Simulation summary

Within transition-state theory on r2SCAN+rVV10 (no better than guessing on published processes), the initial uptake of MoF6 with no inhibitor on bare Mo(110) versus β-Si3N4(0001) with 6.0 Si-H and 6.0 NH per nm² (P_prec = 10 Pa) (remark: this method missed its lab check on sticking probabilities; first steps on ideal surfaces, not a film's selectivity; the limits are for a further step that takes 1 s or no time; this approach missed its lab check on selectivity; uptake on H-terminated Si3N4 is rough; uptake on Mo(110) may be too high) is found to have a lower bound on log10[r(Mo(110))/r(H:Si₃N₄)] at 400 °C of 0.0, a lower bound on log10[r(Mo(110))/r(H:Si₃N₄)] at 550 °C of 6.4, an upper limit of the common logarithm of the uptake rate on Mo(110) relative to H-passivated Si₃N₄ at 400 °C of 18.9 and an upper limit of the common logarithm of the uptake rate on Mo(110) relative to H-passivated Si₃N₄ at 550 °C of 18.5.